First-principles data

Calculations on the aqueous equilibrium [Cd(H2O)7]²⁺ + C6H5O7³⁻ ⇌ [Cd(C6H5O7)(H2O)5]⁻ + 2 H2O (ligand, in any protonation state: citrate) with r2SCAN-D4/SMD//B3LYP-D4 with 12 explicit outer waters (remark: the same calculation in ωB97M-V/SMD missed its lab check; the method's mean absolute error on like measurements is 1.9 log units) yield a log10 of the stability constant at 25 °C of 11.2.